Simulation summary

formula & space group & system & theory & remark & substitution energy [eV] \\
\hline
CaOF & No. 12 & nitrogen incorporated on the oxygen sublattice, 1 in 8 & r2SCAN & - & 3.15 \\
gamma-InSe & R3m & Al substituting for Se (site 2 of 2), 1 in 14 & PET-OMat-S+D3(BJ) (machine-learned potential) & - & 3.03 \\
PdNi$_2$Se$_2$ & No. 12 & aluminum incorporated on the nickel sublattice, 1 in 16 & PBEsol & - & -0.84 \\
zinc-blende cadmium sulfide & - & antimony incorporated on the cadmium sublattice, 1 in 16 & PBEsol+D3 & doubtful: it includes the strain energy of another functional's geometry & 2.88 \\
zinc telluride & - & beryllium incorporated on the zinc sublattice, 1 in 16 & PBEsol & - & 0.19 \\
HfRhCuAl & No. 216 & niobium incorporated on the hafnium sublattice, 1 in 8 & r2SCAN & - & 0.88 \\
PtPb$_2$ & No. 140 & bismuth incorporated on the lead sublattice, 1 in 16 & HSE06 & doubtful: it includes the strain energy of another functional's geometry & -0.02 \\
ordered Hf$_{0.75}$Ti$_{0.25}$As & No. 156 & vanadium incorporated on the titanium sublattice, 1 in 4 & PBEsol & - & 1.39 \\
YMnPt$_6$ & No. 123 & iron incorporated on the platinum sublattice (next to 8 Pt and 4 Y), 1 in 24 & PET-OMat-S (machine-learned potential) & - & 1.38 \\
LaIr2CoAl4 & R-3m & Fe substituting for Ir, 1 in 8 & PBEsol & - & 1.72 \\
rock-salt tin selenide & - & yttrium incorporated on the tin sublattice, 1 in 16 & r2SCAN & doubtful & -3.41 \\
manganese aluminum & No. 123 & zirconium incorporated on the manganese sublattice, 1 in 16 & r2SCAN & doubtful: it includes the strain energy of another functional's geometry & 0.55 \\
Ti$_6$N & No. 162 & oxygen incorporated on the nitrogen sublattice, 1 in 4 & LDA & doubtful: it includes the strain energy of another functional's geometry & -1.75 \\
TiPdPb & No. 216 & aluminum incorporated on the lead sublattice, 1 in 8 & PBEsol & - & -0.35 \\
Zr3IrN & Cmcm & Nb substituting for Zr (15-fold site), 1 in 18 & HSE06 & - & 0.89 \\
RhIn5 & Pmma & Ag substituting for In (site 1 of 4), 1 in 20 & r2SCAN & - & 0.38 \\